First-principles data

Task: estimate the DFT (PBEsol) result for RhO2 (rhodium dioxide) (P4_2/mnm, #136) (-3% biaxial strain in the (110) plane).
Answer: strain perpendicular to the (110) plane 1.766 %